Simulation summary

Crystal  Symmetry  Method  Result
YN (100)/RbLaO₂ (101̄4) interface  -  r2SCAN+rVV10 with HSE06 band edges  valence offset (film less substrate) 2.28 eV; conduction offset (film less substrate) -1.40 eV
tetragonal YPaC₂  I4₁/amd  r2SCAN  strain at the best match to diamond(001) that keeps its symmetry 1.0 %; smallest cell that fits diamond(001) within 2% 25 Å²; strain at the best simple match to diamond(001) that keeps its symmetry 1.0 %; strain at the best simple match to diamond(001) 1.0 %